First-principles data

HSE06@PBE gives W3MoS7Se (P3m1) ((0001) in-plane biaxial strain of +2%, no out-of-plane cell relaxation) a theoretical smallest direct gap of 1.333 eV.
HSE06@PBE gives Ge2SiN4 (I-42d) (biaxial ε∥ = -1%, (001) plane) a theoretical smallest direct gap of 4.338 eV.
HSE03 predicts that a sheet of SnPtTe4 (+1.2% biaxial strain in its plane) has a theoretical smallest direct gap of 0.792 eV.
PBE0@PBE gives a free-standing 2D crystal of InS a theoretical smallest direct gap of 3.556 eV.
MS2 gives TeMoO6 (P4mm) (on the lattice of WMoO6) a theoretical smallest direct gap of 1.559 eV.
HSEsol predicts that Cd3MgS3Se (R3m) has a theoretical smallest direct gap of 2.372 eV.
AM05 predicts that TaNbO5 (Pmc21) (+0.75% [010] uniaxial strain) has a theoretical smallest direct gap of 2.533 eV.
When GeO2 (rutile, P42/mnm) is measured, the band gap is 4.68 eV. DFT-PBEsol predicts that ideal beta-cristobalite GeO2 has a theoretical smallest direct gap of 2.417 eV.
DFT-HSE06 predicts that MoSSe (P-6m2) (biaxial ε∥ = -2.25%, (0001) plane) has a theoretical smallest direct gap of 1.742 eV.
HSEsol gives Sn2Ge2SeSTe2 (Pm) a theoretical smallest direct gap of 0.985 eV.
DFT-PBEsol gives TlGaTi2S6 (Pmm2) (biaxial ε∥ = -1.6%, (001) plane) (remark: doubtful) a theoretical smallest direct gap of 0.780 eV.
HSE06@PBE predicts that ordered GeS0.125Se0.875 (Pm) (biaxial ε∥ = +1.2%, (001) plane) has a theoretical smallest direct gap of 1.581 eV.